Simulation summary

[PBEsol] RuPdNiSi6 [No. 107], (100) slab, 7.8 Å slab: density of states within about 0.2 eV of the Fermi level = 0.286 states/eV per atom
[PW91] CrSi2 [No. 139], (110) slab, 8.7 Å slab (remark: doubtful): density of states within about 0.2 eV of the Fermi level = 0.701 states/eV per atom
[AM05] Zr2CN [No. 123], (110) slab, 9.3 Å slab: density of states within about 0.2 eV of the Fermi level = 0.204 states/eV per atom
[PBE] RhCu [No. 187]: density of states within about 0.2 eV of the Fermi level = 1.283 states/eV per atom, mean Fermi velocity = 3.054 10⁵ m/s
[optB88-vdW] TiPtSe3Te [Pm], sheet, 2 layers: density of states within about 0.2 eV of the Fermi level = 0.182 states/eV per atom
[r²SCAN] TiSi, (010) film, about 9 Å thick: density of states within about 0.2 eV of the Fermi level = 0.505 states/eV per atom
[PBEsol] PtBiTe [No. 198], (001) slab, 10.2 Å slab: density of states within about 0.2 eV of the Fermi level = 0.482 states/eV per atom
[PBE] Ti3Ta3Ru4Cu2 [No. 164], (10-10) slab, 7.6 Å slab: density of states within about 0.2 eV of the Fermi level = 0.863 states/eV per atom
[vdW-DF-cx] L12 Ni3Fe [Pm-3m]: density of states within about 0.2 eV of the Fermi level = 0.748 states/eV per atom, mean Fermi velocity = 3.248 10⁵ m/s, spin polarisation near the Fermi level = -59.41 %, largest spin moment on one atom = 2.818 μB [measured: ordered moment = 3.1 μB (single crystal, for Fe, 300 K, atomically ordered, neutron scattering)]
[LDA] 1T-PtSe2 [P-3m1], sheet, 3 layers (remark: doubtful): density of states within about 0.2 eV of the Fermi level = 0.191 states/eV per atom
[PBEsol] tetrataenite (NiFe), (110) slab, 7.0 Å slab: density of states within about 0.2 eV of the Fermi level = 1.091 states/eV per atom, spin polarisation near the Fermi level = -64.36 %, largest spin moment on one atom = 2.912 μB
[PBEsol] CuBi2 [No. 140], (101) slab, 11.0 Å slab (remark: doubtful): density of states within about 0.2 eV of the Fermi level = 0.463 states/eV per atom
[PBEsol] PtAu [No. 187], (11-20) slab, 5.6 Å slab (remark: doubtful): density of states within about 0.2 eV of the Fermi level = 0.937 states/eV per atom
[PBEsol] ordered NiGe0.5Si0.5 [No. 11], (001) slab, 17.0 Å slab: density of states within about 0.2 eV of the Fermi level = 0.349 states/eV per atom
[r²SCAN] ThReB4 [No. 65], (010) slab, 4.8 Å slab: density of states within about 0.2 eV of the Fermi level = 0.773 states/eV per atom
[LDA] MgSn, (100)-oriented film, roughly 11 angstroms thick, using the ordered phase's crystallographic axes, outermost magnesium atoms replaced by cadmium (remark: doubtful): density of states within about 0.2 eV of the Fermi level = 0.373 states/eV per atom
[rSCAN] CdSnAs2 [No. 166]: density of states within about 0.2 eV of the Fermi level = 0.517 states/eV per atom, mean Fermi velocity = 7.762 10⁵ m/s
[LDA] PtNiAl3 [P3m1]: density of states within about 0.2 eV of the Fermi level = 0.216 states/eV per atom
[RPBE] TiCo2Hg [No. 225] (remark: doubtful): density of states within about 0.2 eV of the Fermi level = 0.396 states/eV per atom
[LDA] CuSnO2 [No. 99], 2D form, number of layers: 2 (remark: doubtful): density of states within about 0.2 eV of the Fermi level = 0.275 states/eV per atom
[r²SCAN] ThBi2 [No. 129], (100) slab, 9.0 Å slab (remark: doubtful): density of states within about 0.2 eV of the Fermi level = 0.543 states/eV per atom
[r²SCAN] V2RhCoGe2 [No. 31], (100) slab, 5.6 Å slab: density of states within about 0.2 eV of the Fermi level = 0.859 states/eV per atom
[r²SCAN] CoNiSi2 [No. 26], (010) slab, 11.7 Å slab: density of states within about 0.2 eV of the Fermi level = 0.449 states/eV per atom
[PBE] CoPdNi [No. 156]: density of states within about 0.2 eV of the Fermi level = 1.274 states/eV per atom, mean Fermi velocity = 2.916 10⁵ m/s, spin polarisation near the Fermi level = -72.87 %, shear modulus (Hill average) = 81.24 GPa, Young's modulus (Hill average) = 212.5 GPa, elastic constant C11 = 314.1 GPa
[PBE+D3(BJ)] LaTe3 [No. 63], 2D form, 1 monolayer (remark: doubtful): density of states within about 0.2 eV of the Fermi level = 0.240 states/eV per atom
[optB88-vdW] HfMo2Si6 [No. 21], (001) slab, 6.5 Å slab: density of states within about 0.2 eV of the Fermi level = 0.536 states/eV per atom
[PBE] tetragonal ZrAl3: density of states within about 0.2 eV of the Fermi level = 0.272 states/eV per atom
[LDA] TiMo [C2/m], (110) surface, 6.9 Å film: density of states within about 0.2 eV of the Fermi level = 1.199 states/eV per atom
[optB88-vdW] PdTaNbS6 [No. 8]: density of states within about 0.2 eV of the Fermi level = 0.159 states/eV per atom
[PBEsol] TiW2 [Cmmm]: density of states within about 0.2 eV of the Fermi level = 0.979 states/eV per atom
[PBE] IrNi2Cu [No. 47], (110) slab, 4.2 Å slab: density of states within about 0.2 eV of the Fermi level = 1.788 states/eV per atom
[LDA] HfTiN [No. 65], (100) slab, 13.9 Å slab: density of states within about 0.2 eV of the Fermi level = 0.602 states/eV per atom